Computed values

Task: estimate the PBEsol on r²SCAN+rVV10 geometries result for an unsupported 8-cation-layer (011) slab cleaved from ferroelectric o-ZrO2 (Pca21) (polar c axis, 1 O replaced by NH per 38 Å² cell on each surface, faces labeled by the as-cut polarization) (remark: not checked against measurements; the film left that phase as it relaxed, and what it became depends on the search; rough, as the bare film leaves this phase).
Answer: energy change from the bare film (per O replaced by NH, taking up NH3 and giving off H2O, negative if favorable) 1.141 eV